Task: estimate the DFT (PBEsol) result for ordered Hf₀.₅Ti₁.₅CrSi₂ (Amm2, No. 38) (remark: doubtful: the cell and its end members may not have kept one structure).
Answer: energy of mixing from Hf2CrSi2 and Ti2CrSi2 in the P4/mbm structure 10.62 meV/atom